Simulation summary

Formula	System	Theory	Remark	Initial-state Zn 1s binding-energy shift (relative to its element's mean in the defect-free film) [eV]	Initial-state Zn 1s binding-energy shift (relative to the same atom without the defect) [eV]
a-In-Zn-O (cation ratio In:Zn = 1:2)	Zn atom (bonded to 5 O; 3.28 Å from the defect) at an O vacancy holding one H (charge +1; as H on metal; the missing O was bonded to 4 Zn; nearest metals Zn at 1.9 Å, Zn at 1.9 Å, Zn at 2.4 Å, Zn at 3.1 Å and Zn at 3.2 Å)	r²SCAN	not checked against measurements; a learned potential made the glass; without the cell's charged background, about 0.2 eV higher per unit of positive charge; with the core hole its sign may differ	0.23	0.01